{"formula": "wurtzite GaN", "sg": "P63mc", "case": "Au on Ga's site, charge 0, spin 1, about Cs symmetry, nucleus: Au with 4 N at 2.12 to 2.20 Å, part of the defect and with the most spin", "xc": "HSE", "remark": "transition-metal guests' couplings missed their lab check; the ground state is unsure; the orbital term is left out, and may be large", "principal ¹⁹⁷Au hyperfine value (smallest in size) [MHz]": -97.3, "principal ¹⁹⁷Au hyperfine value (middle in size) [MHz]": -106, "principal ¹⁹⁷Au hyperfine value (largest in size) [MHz]": -117, "core-polarization part of the isotropic ¹⁹⁷Au hyperfine coupling [MHz]": -45.8}